Crystal  System  Functional  Remark  EB(In 3d) − ⟨EB(In 3d, defect-free film)⟩ [eV]
InGaZnO4 (amorphous, quench rate = 270 K/ps)  In atom (with a share of the trapped electrons; neighbours O at 2.10, 2.24, 2.26 and 2.38 Å; nearest metal In at 2.95 Å; 2.73 Å from the defect) at an O vacancy holding one H (charge -1; as H on metal; the missing O was bonded to 2 In and 1 Ga; nearest metals Ga at 1.6 Å, In at 2.1 Å, In at 2.7 Å, Ga at 3.5 Å and Ga at 3.6 Å)  r2SCAN ΔSCF  not checked against measurements; a learned potential made the glass; it may ionize in a larger cell; metals trap two of the electrons, and in HSE06 such forms are almost never as stable as charge +1; without the cell's charged background, about 0.2 eV higher per unit of positive charge  -0.46
amorphous In2O3  In atom (neighbours O at 2.12, 2.15, 2.18, 2.21 and 2.26 Å; H at 1.91 Å; nearest metal In at 3.23 Å; 1.91 Å from the defect) at an O vacancy holding one H (charge +1; as H on metal; the missing O was bonded to 4 In; nearest metals In at 1.9 Å, In at 2.2 Å, In at 2.3 Å, In at 2.5 Å and In at 3.7 Å)  r2SCAN ΔSCF  not checked against measurements; a learned potential made the glass; without the cell's charged background, about 0.2 eV higher per unit of positive charge  0.04